First-principles data

Within HSE06 hybrid DFT, S on O's site next to interstitial H in α-quartz SiO2 (P3221) (charge 0, spin 1/2, about C1 symmetry, nucleus: Si with 3 O at 1.60 to 1.61 Å and 1 S at 2.09 Å, 2.64 Å from the atom with the most spin) (remark: this charge is never the stable one) is found to have a ∫(ρ↑ − ρ↓) dV over the atom's Voronoi cell of 0.002 electrons, a s contribution to the site's PAW-sphere spin magnetisation of 0.001 electrons and a p-orbital spin population in the atom's PAW sphere of 0.001 electrons. Within HSE06 ΔSCF on r²SCAN geometries, Zr on Ga's site next to interstitial O in beta-Ga2O3 (C2/m) (charge -1, on the Ga site with 6 O at 1.94 to 2.07 Å, atom: Zr with 7 O at 2.04 to 2.33 Å, part of the defect) (remark: such values missed their lab check, which had only other elements) is found to have a Zr 3d core-level binding energy shift relative to substitutional Zr on the Ga site in charge state +1 of -1.69 eV. Within DD-RSH-CAM, vanadium replacing aluminum in GaAlSb2 (P-4m2, no. 115) (ordered alloy) (remark: this method missed its lab check on levels) is found to have an emission linewidth at room temperature for electron capture by the 0 charge state of 0.22 eV. Interstitial Pt in MgAl2O4 spinel (Fd-3m) was studied in DD-RSH-CAM (remark: a lower state may be missing; a further charge may be stable; this method missed its lab check), where its lowest stable net charge equals -2 e. Within r2SCAN meta-GGA, Sn on C's site next to interstitial C in C (Fd-3m) (charge -2, Cs symmetry, local vibrational mode: the highest of 6 found about its light atoms, mainly a stretch of C-C) (remark: the defect has a further local mode, which wasn't calculated) is found to have a harmonic vibrational wavenumber of 1872 1/cm, an ω_harm (¹²C → ¹³C at the defect's C) of 1830 1/cm and a wavenumber ν̃ in the harmonic approximation (C-13 replacing one C-12 atom 1.32 Å away from the defect's C) of 1847 1/cm. An O atom (bonded to 1 In, 1 Ga and 2 Zn; 2.70 Å from the defect) at an O vacancy (charge +2; the missing O was bonded to 2 In, 1 Ga and 1 Zn; nearest metals In at 2.3 Å, Zn at 2.5 Å, Ga at 2.8 Å, In at 2.8 Å and Ga at 3.0 Å) in amorphous multicomponent oxide with In, Ga and Zn cations in a mole ratio of 1:1:2 was studied in LAK on r²SCAN geometries (remark: such values missed their lab check; a learned potential made the glass), where its NQCC C_Q for ¹⁷O equals -1.28 MHz. Within r²SCAN+rVV10, a C atom (in C16H40N4Ta; bonded to N and 3 C) of reacted Ta(NtBu)(NEt2)3 (turned into C16H40N4Ta (with H from the slab, on O)) on hydroxylated monoclinic HfO2(-111) surface (2.3 terminal OH/nm², 2.3 bridging OH/nm²) (coverage = 0.57/nm2) (remark: other products may be lower) is found to have a d(C–N) of 1.44 Å, an interatomic distance between bonded C atoms of 1.54 Å and a Δz above the uppermost heavy atom of the adsorbate-free surface of 5.4 Å. Within DFT (PBEsol), In segregated at the Σ3 (112)[1-10] symmetric tilt grain boundary in fcc Rh (area per solute atom of 0.71 nm²) (remark: the same calculation in r2SCAN missed its lab check) is found to have a minimum segregation energy over all sites, relative to a substitutional site in bulk Rh (negative if bound) of -0.42 eV. the reduction [TiOCl3(H2O)2]⁻ + H⁺ + e⁻ = [TiCl3(OH)(H2O)2]⁻ in aqueous solution was studied in LC-ωPBE-D3(BJ)/SMD//B3LYP-D4 with no outer waters (remark: the same calculation in ωB97M-V/SMD missed its lab check; the method's mean absolute error on like measurements is 0.44 V), where its standard reduction potential vs. SHE equals 0.17 V. the reaction chd* → cyclo[CH2CHCHCHCHCH]* + H* on Ru(0001) precovered with 1.3 PhEt per nm² (1.59 nm² cell, PhEt: ethylbenzene, chd: 1,3-cyclohexadiene) was studied in optB88-vdW//rev-vdW-DF2 (remark: the same calculation in rev-vdW-DF2 missed its lab check on clean surfaces' barriers), where its activation energy from the adsorbed reactant equals 0.09 eV. Within HSE06 hybrid DFT, the silicon-oxygen pair (Si_C–O_i) in 4H-carborundum (P63mc, no. 186) (h configuration on the C sublattice, M(q = +2) = 0 μ_B, M(q = +1) = 1 μ_B, with the q = +1 state metastable) (remark: one charge is never the lowest (negative U)) is found to have a mass-weighted structural difference ΔQ = (Σ mi ΔR_i²)^½ between charge states +2 and +1 of 4.18 amu^½ Å and a maximum atomic displacement between charge states +2 and +1 of 0.55 Å. the decomposition of adsorbed Al(N(CH3)2)2F to adsorbed Al(N(CH3)2)2 and adsorbed F on RuAl(110) terminated by both Al and Ru was studied in rev-vdW-DF2 (remark: this method missed its lab check), where its activation energy from the adsorbed reactant equals 1.28 eV and its ETS relative to the gas-phase reactant equals -1.60 eV. the attack of aqueous F⁻, accompanied by NH4⁺, that breaks the Si–Si bond of the Si cluster model SiH2F-SiH3 (3 more waters included explicitly, 1 mol dm⁻³ etchant with its components already associated, proceeds associatively) was studied in DLPNO-CCSD(T)/CBS//B3LYP-D4 plus ωB97M-V/SMD solvation (remark: this method missed its lab check), where its G_rel of the reactant complex (RC) at 25 °C, with the infinitely separated reactants set to zero equals 30.0 kJ/mol, its Gibbs energy change from the separated reactants to the first intermediate (adduct) at 25 °C equals 8.3 kJ/mol, its Gibbs energy of the second transition state relative to the separated reactants (Si-O forms and Si-Si breaks, 25 °C) equals 71.4 kJ/mol, its G(INT2) − G(separated reactants) at 25 °C (bond broken, new group on the center) equals 58.8 kJ/mol, its Gibbs free energy of TS3 (2 H transfers) relative to the separated reactants at 25 °C equals 68.3 kJ/mol and its free energy of the product complex with respect to the isolated reactants at 25 °C equals -99.7 kJ/mol. The hydrogen-hydrogen pair (H_i–H_i) in zinc monoselenide (charge 0, atom: Se with 4 Zn at 2.44 to 2.49 Å, 2.9 Å from the defect) was studied in HSE06 ΔSCF on r²SCAN geometries (remark: such values missed their lab check, which had only other elements), where its Se 3d core-level shift (CLS) referenced to the ideal bulk crystal equals -0.06 eV. An In atom (bonded to 5 O; 2.49 Å from the defect) at interstitial H (charge -1; as a hydroxyl; nearest metals In at 2.5 Å, In at 2.5 Å, In at 2.6 Å, In at 2.8 Å and In at 3.2 Å) in amorphous indium-gallium oxide (3:1 In:Ga) was studied in r2SCAN meta-GGA (remark: not checked against measurements; a learned potential made the glass; metals trap two of the electrons, and in HSE06 such forms are almost never as stable as charge +1; includes a lasting rearrangement of the glass; without the cell's charged background, about 0.2 eV higher per unit of positive charge; with the core hole its sign may differ), where its initial-state ΔBE(In 1s) vs. the In mean in the defect-free film equals -0.12 eV and its ΔEB(In 1s, initial state) with respect to the same site in the defect-free cell equals 0.14 eV. Within transition-state theory on r²SCAN+rVV10, a single W adatom on one layer of pseudomorphic Ir on Cu(111) (remark: not checked against measurements; the search for paths was incomplete; the adatom is metastable, as it's lower once it enters or rearranges the surface; a saddle lies slightly off the traced path; the adatom is partly embedded, or the surface buckles under it; the added element's arrangement is assumed; the prefactor is assumed, and may be tenfold off) is found to have a jump rate per path along the easiest diffusion direction at 25 °C of 73000 s⁻¹, a jump rate per path along the easiest diffusion direction at 100 °C of 3.6e+06 s⁻¹, a jump rate per path along the easiest diffusion direction at 250 °C of 3.3e+08 s⁻¹ and a jump rate per path along the easiest diffusion direction at 400 °C of 4.3e+09 s⁻¹.